Formula  System  Theory  Remark  Result
electron-impact cracking of ReH3 gas to ReH2⁺ + H + 2e⁻  -  r2SCAN-D4//ωB97X-D3(BJ)  not checked against measurements; a ground state's spin is unsure  thermochemical threshold energy at 0 K 10.23 eV
gaseous TiCl2(NMe2)  name: dichloro(dimethylamido)titanium  ωB97M-V//ωB97X-D3(BJ)  -  Ti 3d share of the orbital emptied by vertical ionization 80 %; Ti 4s share of the orbital emptied by vertical ionization 12 %; share of the orbital emptied by vertical ionization that lies outside the free atoms' occupied shells 5 %; root-mean-square radius of the orbital emptied by vertical ionization 1.2 Å
the gas-phase reaction CH3CH2SH + SiH(OSiH3)3 → H2 + Si(OSiH3)3(SCH2CH3)  second reactant: a molecular model of a hydride; surface modeled: silica  ωB97X-D3(BJ)  -  H-S distance (reacting bond in the first reactant) 1.34 Å; H-S Mayer bond order (reacting bond in the first reactant) 0.97; Si-H distance (reacting bond in the second reactant) 1.47 Å; Si-H Mayer bond order (reacting bond in the second reactant) 0.97; Hirshfeld charge on the Si at the reaction site in the second reactant 0.56 e
low-density a-InGaZnO4 (ρ = 4.75 g/cm³)  O atom (bonded to 1 In, 1 Ga and 1 Zn; 2.76 Å from the defect) at an O vacancy holding two H (charge 0; as two H on metals; the missing O was bonded to 2 In, 1 Ga and 1 Zn; nearest metals In at 2.0 Å, Ga at 2.3 Å, In at 2.5 Å, Zn at 2.5 Å and Zn at 3.4 Å)  HSE06 on r2SCAN geometries  such values missed their lab check; a learned potential made the glass  quadrupole coupling C_Q of ¹⁷O 5.26 MHz
amorphous SiO2 with 4.1 OH per nm²  band of the bend of OH bonded to Si (the 4th highest in wavenumber of 4 such; 4 modes per cell) at the reacting site before the step O-H* + HfCl4 → O-HfCl3* + HCl, 1.5 nm² cell  PBEsol  such values missed their lab check in r2SCAN+rVV10; one small patch, and a learned potential made the glass  harmonic wavenumber (intensity-weighted mean) 857 cm-1
Ta_Mo with adjacent adsorbed H in monolayer 2H-MoS2 without substrate  -  dielectric-dependent range-separated hybrid r2SCAN  -  most stable charge with Fermi level in mid gap 0.00 e; highest stable charge 1 e; lowest stable charge -1 e
gas-phase dissociative ionization e⁻ + Mo(PhEt)(CO) → Mo(CO) + PhEt⁺ + 2 e⁻  PhEt: ethylbenzene  ωB97M-V//ωB97X-D3(BJ)  not checked against measurements; the double hybrid and the other functionals disagree  thermochemical threshold energy at 0 K 11.37 eV
the reaction iPr-dad* → CH3CH(CH3)NCHCNCH(CH3)CH3* + H* on Si-terminated NiSi2(111)  iPr-dad: 1,4-diisopropyl-1,4-diazabutadiene  optB88-vdW//rev-vdW-DF2  the same calculation in rev-vdW-DF2 missed its lab check  activation barrier from the adsorbed reactant 1.30 eV; energy of the transition state relative to the gas-phase reactant -1.53 eV
hydrogen interstitial (H_i) in a-In-Ga-Zn-O with In:Ga:Zn = 2:3:1  mean over 5 sites with 3 In around the hydroxyl's O, Fermi level at the conduction band minimum, against ½H2  HSE06  a learned potential made the glass; not checked against measurements  formation energy (charge +1) -0.54 eV
the first transition state in the aqueous cleavage of the Si-Si bond of SiH2-Si on an edge of a ten-atom cage cut from silicon and capped with H, as on a (100) face (a cluster model of silicon) by HF2⁻  3 further explicit waters, etchant at 1 mol/L, associative path; at this point: Si-F forms and 2 H transfers  ωB97M-V/SMD//B3LYP-D4  -  Si-Si Wiberg bond order (bond to the leaving group) 0.97; intrinsic atomic orbital charge on the central Si 0.43 e; intrinsic atomic orbital charge on the leaving Si 0.03 e; Si-F Wiberg bond order (forming bond) 0.17
aqueous [GeCl(OH)3] complex  tetrahedral, spin multiplicity 1  B3LYP-D4/C-PCM with no outer waters  -  O-H bond length of the most positive H 0.973 Å; zero-point energy 107.8 kJ/mol; coordination number of Ge 4
polar orthorhombic ZrO2 (space group 29) with cation-site Ba at 6.25% and compensating O vacancies on 3.12% of the O sublattice  (111) film, equibiaxial strain -2%, one SQS realization, cell contents Zr30Ba2O62  HSE06 on r2SCAN+rVV10 geometries  not checked against measurements  theoretical band gap (counting any defect levels) 5.2 eV
amorphous Si4O5N2  reaction Si-N + H2O → Si-OH + H-N of one molecule with one Si-N bond, at one 1.75 Å bond picked for a low transition state, with the attacked Si bonded to 2 O and 2 N, and the leaving N to 3 Si at angles of 115° and 129° to the bond, at the transition state  r2SCAN+rVV10  a learned potential made the glass; the attacked bond doesn't fully break  imaginary wavenumber with the rest of the glass held still 1096 cm-1; distance from the attacked Si to the leaving N 1.93 Å; distance from the attacked Si to the molecule's O 1.81 Å; distance from the molecule's O to the transferred H 1.21 Å; distance from the leaving N to the transferred H 1.30 Å
adsorbed TaF5 on ε-TaN(10-11) (N termination)  -  rev-vdW-DF2  this method missed its lab check; some starts fell apart, so it may be short-lived  adsorption energy (negative if bound) -3.34 eV; formation energy (against Ta(s), HF(g) and H2(g)) -8.66 eV
Si dangling bond with two Si and one O back bonds near the Si(001)/Al2O3 interface  0.6 Å into the Si from interface 2, the lower (001) face of Si against Al2O3, Fermi level at the VBM of Si, against H2 molecules  HSE06  one site in one model; not checked against measurements  formation energy from the H-passivated site (charge +1) 0.92 eV; formation energy from the H-passivated site (charge 0) 1.22 eV; formation energy from the H-passivated site (charge -1) 1.73 eV
gas-phase reaction Al(CH3CH(CH2)CH3)2(EtCp) → Al(CH3CH(CH2)CH3)(EtCp)(CH3) + CH3CHCH2  -  CCSD(T)//PBE0-D3(BJ)  not checked against measurements  reaction enthalpy at 298 K 79.8 kJ/mol